Computed values

Ir in Fm-3m, cleavage along a (100) plane decorated with H interstitials, 13.54 H atoms/nm² (1 per primitive in-plane cell), charge-neutral supercell, cleaved between atomic layers 1.92 Å apart by RPBE on rescaled r2SCAN geometries (remark: not checked against measurements) => relaxed work of separation W_sep (both surfaces combined) 1.668 J/m2
VAl3 in I4/mmm, cleavage on the (101) plane, D022 structure, with a stepped cut in a cell of 4.89 × 7.21 Å at 74° by r2SCAN (remark: not checked against measurements; r2SCAN probably overstates the clean faces' magnetism) => work of cleavage into two relaxed surfaces with the energetically most favourable structure found at the r2SCAN level 3.78 J/m2